Computed values

Calculations on AgSrTe3Y (No. 11) with r2SCAN+rVV10 yield an average volume per atom of 31.4 Å^3/atom.